Simulation summary

Calculations on a single H atom trapped in an O vacancy in low-density amorphous InGaZnO4 (5.24 g cm⁻³) (mean over sites) with r2SCAN meta-GGA (remark: a learned potential made the glass; not checked against measurements; the RPA puts such levels lower in energy; some of its traps are shallow in r2SCAN, and may ionise in a larger cell) yield a transition level below conduction band (+1/-1) of -0.64 eV and a transition level below conduction band (+1/-1, after any downhill hop at each charge) of -0.76 eV.
Calculations on an oxygen divacancy in cubic yttrium oxide (charge -1, spin 1/2, about C2 symmetry, nucleus: Y with 5 O at 2.28 to 2.31 Å, 3.96 Å from the atom with the most spin, mean of 2 alike) with PBEsol on HSE06 geometries yield a net spin on the atom (in its Voronoi cell) of 0.106 electrons.
Calculations on an interstitial C atom beneath the Rh(100) surface (1.7 C atoms/nm², most stable site up to 2.15 Å deep) with BEEF-vdW on rescaled rev-vdW-DF2 geometries (remark: the same calculation in rev-vdW-DF2 missed its lab check on pure metals) yield an absorption energy (C taken from gaseous CH4 minus 2 H2, negative if exothermic) of 2.00 eV and an energy relative to C on the surface of 1.17 eV.
Calculations on one Pt atom on free-standing graphene with a 21.8° tilt boundary of pentagons and heptagons with HSE06+rVV10 on r²SCAN+rVV10 geometries (remark: not checked against measurements; assumes that the spin changes freely) yield a barrier to pass through the sheet from where it lands of 5.63 eV.
With CCSD(T)//ωB97X-D3(BJ), we obtain for the dissociation of gaseous Mo(CO)(NO) into Mo(CO) and NO (remark: not checked against measurements; some of this molecule's thresholds have a large triples correction; a ground state's spin is unsure; spin-contaminated) a bond dissociation energy at 0 K of 3.05 eV.
Calculations on gaseous α-terpinene (name: 1-isopropyl-4-methyl-1,3-cyclohexadiene) with ωB97X-D3(BJ) yield a least positive Hirshfeld charge on one CH3 group of 0.01 e, a most positive Hirshfeld charge on one CH3 group of 0.03 e, a least positive Hirshfeld charge on one C atom that bears no H of -0.02 e, a most positive Hirshfeld charge on one C atom that bears no H of -0.01 e, a least positive Hirshfeld charge on one CH group of -0.03 e and a most positive Hirshfeld charge on one CH group of 0.01 e.
Calculations on XeF2 on the rutile SnO2 (110) surface, bare (coverage 0.78 per nm², intact) with r²SCAN+rVV10 (remark: at best metastable, as a reacted form is lower in r2SCAN+rVV10) yield a net Bader charge on the adsorbate of 0.04 e and a vacuum level shift on adsorption of -0.66 eV.
With LC-ωPBE-D3(BJ)/SMD//B3LYP-D4, we obtain for acid hydrolysis of the Si–O bond in the low-k organosilicate cluster model Si(OSiH3)2(CH3)-OSiH3 by aqueous H3O⁺ (3 further explicit waters, etchant at 1 mol/L, associative path) (remark: this method missed its lab check; the change with temperature is unreliable; probably too high, as the hydronium must stay beside the bond) a log10 of the Eyring rate per bond in s⁻¹ (80 °C, 1 mol/L of etchant) of -2.8 and a log10 of the Eyring rate per bond in s⁻¹ (160 °C, 1 mol/L of etchant) of -1.8.
Calculations on the equilibrium [SbF5(H2O)](aq) + F⁻(aq) ⇌ [SbF6]⁻(aq) + H2O with LC-ωPBE-D3(BJ)/SMD//B3LYP-D4 with no outer waters (remark: the same calculation in ωB97M-V/SMD missed its lab check; the method's mean absolute error on like measurements is 8.8 log units) yield a log10 of the binding constant at 25 °C of 27.4.
With a mean-field microkinetic model on RPBE//rev-vdW-DF2 (worse than guessing on published processes), we obtain for thermal ALD of Mo on Mo(321) from Mo((CH3)3CN)2(N(CH3)2)2, then O3, then H2 (doses: 10 Pa for 2 s then 100 Pa for 10 s then 100 Pa for 10 s, with 5 s purges) (remark: this model missed its lab check; every site acts as a step edge in the model; the model has no sink for the precursor's carbon, so any that stays limits growth; saturation is unsure, as dense layers rebuild the surface; no growth of Mo, with solid Mo4O11 favoured; that may be false, as this functional puts deposition too far uphill; not yet steady) a net Mo growth per cycle (400 °C) of -0.012 atoms/nm².
With r²SCAN+rVV10, we obtain for Ta3N5 in the amorphous state (over 5 cells of 112 atoms) (remark: a learned potential made the glass) a calculated median gap at Γ with tail states of 1.62 eV.
With HSE06-D3//r²SCAN+rVV10, we obtain for BF3 adsorbed on bare α-Al2O3(0001) (coverage 0.73 per nm², intact) (remark: not checked against measurements; partly dissociated, with a bond stretched by over 18%) an adsorption energy (negative if bound) of -1.63 eV.
With r²SCAN molecular dynamics, we obtain for the recoil ejection of SiF3 from the surface of Si0.5Ge0.5(100)-(2×1), with one H on each dimer atom, then modified (H replaced by F: 4.9 per nm²) (kick along the outward normal to the group SiF3 as a whole, which has 1 Si-Ge bond to the surface and whose Si lies 0.89 Å below the highest atom, 1.22 nm² cell at 0 K, one trajectory after a recoil of 4.057 eV) a greatest force pulling the SiF3 back of 2.04 eV/Å, a rise of the SiF3 at the greatest force of 0.80 Å, an angle of its flight from the normal (as the SiF3 comes clear) of 29 degrees, a kinetic energy of its lateral motion (as the SiF3 comes clear) of 0.10 eV, a kinetic energy of its rotation and vibration (as the SiF3 comes clear) of 0.06 eV and a kinetic energy of the slab (as the SiF3 comes clear) of 0.17 eV.
Calculations on off-center N on Si's site in TiSi2 (Fddd) (with a the shortest axis and c the longest) with LAK + defect scattering theory (remark: not checked against measurements) yield a residual resistivity in the dilute limit (averaged over directions) of 28.2 μΩ cm per at.%.
Calculations on one H2O molecule in amorphous SiO2 with one OH group per six Si atoms (Si36O75H6 model) (at one cell's bottleneck, in a ring of 7 Si and 7 O atoms, centred 1.8 Å from the nearest atom of the undisturbed glass, closest contact H to O 1.76 Å) with rev-vdW-DF2 on r²SCAN+rVV10 geometries (remark: not checked against measurements; the glass is a bond-switching model; a lower path may be missing) yield a barrier to permeation (highest point of the easiest path through the glass, relative to the free gas) of 0.61 eV and a barrier to diffusion (highest point of the easiest path through the glass, relative to the lowest site) of 1.28 eV.
With r²SCAN+rVV10, we obtain for an isolated W atom on suspended defect-free graphene, strained 4% biaxially in tension (remark: this method missed its lab check) a binding energy (at its deepest site, against the free atom, positive if bound) of 0.85 eV, an energy relative to the free atom (at the transition state for passing through) of 2.79 eV, an energy relative to bulk W (at its deepest site) of 7.51 eV and an energy relative to bulk W (at the transition state for passing through) of 11.15 eV.
Calculations on an unsupported Ø 0.92 nm nanowire with [100] axial orientation, made of Al3Sc (scandium trialuminide) (Pm-3m) (16 atoms per repeat, as Al12Sc4) with r2SCAN meta-GGA (remark: not checked against measurements) yield an excess energy over the bulk crystal (0 K) of 0.805 eV/atom and an excess energy per nominal surface area (0 K) of 1.74 J/m².
Calculations on gaseous SiCpMe2 (name: (cyclopentadienyl)dimethylsilicon) with PBE0-D3(BJ)//ωB97X-D3(BJ) (remark: not checked against measurements) yield a vertical ionization energy of 7.10 eV, an adiabatic ionization energy of 5.46 eV, a vertical electron affinity of 0.49 eV, an adiabatic electron affinity of 1.14 eV and an anion vertical detachment energy of 1.76 eV.
Calculations on the gas-phase dissociative electron attachment e⁻ + ZrCl2I → ZrCl2 + I⁻ with PBE0-D3(BJ)//ωB97X-D3(BJ) (remark: not checked against measurements) yield a thermochemical threshold energy at 0 K of 0.80 eV.
With transition-state theory on rev-vdW-DF2//r²SCAN+rVV10, we obtain for the reaction HfCp(NMe2)3 → Hf(C5H5)(NMe2)2* + NMe2* (HfCp(NMe2)3 = (cyclopentadienyl)tris(dimethylamido)hafnium) at a full inhibitor layer of 2,2,6,6-tetramethyl-3,5-heptanedione (enol) (bound by Hthd → C11H19O2* + ½ H2; 1.9 per nm²) on pristine Ru(0001) (1.57 nm² cell, gas at 10 Pa) (remark: not checked against measurements; from a constrained structure, not a true saddle; the final products' energy is unknown; the inhibitors move aside, over an unknown barrier; with estimated vibrations) a log10 of the net rate per site in s⁻¹, ignoring competing reactions (150 °C) of -54.4, a log10 of the net rate per site in s⁻¹, ignoring competing reactions (250 °C) of -45.3 and a log10 of the net rate per site in s⁻¹, ignoring competing reactions (350 °C) of -39.1.
Calculations on the reaction Ir(MeCp)(chd)(g) + 9/2 CH3CH2OH(g) → Ir(s) + 9/2 CH3CHO(g) + 6 C2H4(g) (chd: 1,3-cyclohexadiene) with RPBE//rev-vdW-DF2 (remark: this method missed its lab check, putting depositions too far uphill) yield an electronic reaction energy of 3.01 eV, a reaction free energy with each gas at 1 bar (200 °C) of -1.93 eV, a reaction free energy with each gas at 1 bar (300 °C) of -2.81 eV and a reaction free energy with each gas at 1 bar (400 °C) of -3.69 eV.
Calculations on the gas-phase reaction VCl3(NHMe) → VCl3 + NHMe with ωB97M-V//PBE0-D3(BJ) (remark: not checked against measurements; unsure, as CCSD(T) disagrees) yield a bond dissociation enthalpy at 298 K of 257.2 kJ/mol, a Gibbs energy of reaction at 298 K and 1 bar of 206 kJ/mol, a Gibbs energy of reaction at 500 K and 1 bar of 170 kJ/mol and a Gibbs energy of reaction at 700 K and 1 bar of 134 kJ/mol.
Calculations on NbIr (Pmma) with GGA-PBEsol (remark: the lattice has imaginary phonons at 295 K in one or more functionals) yield a lattice constant a of 13.6677 Å, a lattice constant b of 2.8376 Å and a lattice constant c of 4.8199 Å.
Calculations on an O vacancy with added 2 F (charge 0; 0.5 Å into the amorphous Al2O3 from the interface; nearest its centre are F at 0.9 Å, F at 1.4 Å and Al at 1.6 Å) in a stack of a-Al2O3 on a-InGaZnO4 with PBEsol on HSE06 geometries (remark: atoms' shifts narrowly missed their lab check; one small model of the interface; includes a wider rearrangement of the stack; atoms move off their sites) yield an initial-state Zn 2p binding-energy shift caused by the defect (one atom 3.5 Å from the defect's centre) of 0.95 eV and an initial-state O 1s binding-energy shift caused by the defect (one atom 3.9 Å from the defect's centre) of 0.60 eV.